Computed values

Q: What does optB88-vdW on rev-vdW-DF2 geometries give for an ordered monolayer of the thiol C8H18S (R-SH → RS* + ½ H2, R = octyl) on bare Ta(110) (5.21 molecules per nm², 2 per cell) (remark: this kind of calculation missed its lab check; such changes were mostly too negative; noisy by about 0.05 eV)?
A: The change in work function on coating is -2.55 eV.

Q: What does r2SCAN+rVV10 give for SiF₄/α-cristobalite SiO₂(101) with 4.9 Si–CH₃ nm⁻² (molecular adsorption, coverage 0.61 nm⁻²) (remark: not checked against measurements)?
A: The adsorption energy (negative if bound) is -0.25 eV.

Q: What does r2SCAN with HSE06 band edges give for a Na_Nb center in ferroelectric LN in No. 161 (under the most favourable growth conditions for the dopant, Δμ_Na = -2.69 eV and Δμ_Nb = -7.72 eV relative to the elemental phases) (remark: not checked against measurements)?
A: The formation energy with Fermi level at valence band top (charge +3) is 1.53 eV, the formation energy with Fermi level at valence band top (charge +1) is 4.43 eV, the formation energy with Fermi level at valence band top (charge 0) is 6.14 eV, the formation energy with Fermi level at valence band top (charge -1) is 8.33 eV, the formation energy with Fermi level at valence band top (charge -2) is 10.77 eV and the formation energy with Fermi level at valence band top (charge -4) is 13.67 eV.

Task: estimate the r²SCAN result for the bcc Mo(110) / FeB-type HfSi(010) junction (listed from the bottom up, matched at 10:2 surface cells, strained by up to 2.8%, each crystal's close-packed rows turned from the last one's by 4°) (remark: this method missed its lab check; an idealized interface; a lower structure may exist).
Answer: work of adhesion (between the lower Mo and the upper HfSi) 3.64 J/m²

Q: What does ωB97M-V//PBE0-D3(BJ) give for the gas-phase reaction SiH2(NMe2)2 + H2O → SiH2(NMe2)(OH) + HNMe2 (remark: not checked against measurements)?
A: The reaction enthalpy at 298 K is -36.6 kJ/mol, the Gibbs energy of reaction at 298 K and 1 bar is -45 kJ/mol, the Gibbs energy of reaction at 500 K and 1 bar is -52 kJ/mol and the Gibbs energy of reaction at 700 K and 1 bar is -58 kJ/mol.

Q: What does r²SCAN give for the N-terminated rock-salt TiN(111) / bcc Mo(110) junction (bottom-up layer order, 9:10 surface-cell ratio, up to 0.7% applied strain, close-packed rows parallel) (remark: an idealized interface)?
A: The net Bader charge per area of the lower TiN is -9.8 e/nm² and the net Bader charge per area of the upper Mo is 9.8 e/nm².

Task: estimate the ωB97M-V//ωB97X-D3(BJ) result for the gas-phase dissociative ionization e⁻ + SiCl(NMe2)2 → SiCl(NMe2)⁺ + NMe2 + 2 e⁻ (remark: not checked against measurements).
Answer: thermochemical threshold energy at 0 K 10.43 eV

Q: What does RPBE//rev-vdW-DF2 give for an adlayer of CoCp on Si-terminated CoSi2(111) (surface cell area 1.12 nm²) (remark: not checked against measurements)?
A: The mean formation energy per adsorbate (0.9 per nm², against Co(s), CH4(g) and H2(g)) is 5.32 eV, the mean formation energy per adsorbate (1.8 per nm², against Co(s), CH4(g) and H2(g)) is 5.52 eV, the mean formation energy per adsorbate (2.7 per nm², against Co(s), CH4(g) and H2(g)) is 5.68 eV and the mean formation energy per adsorbate (3.6 per nm², against Co(s), CH4(g) and H2(g)) is 6.55 eV.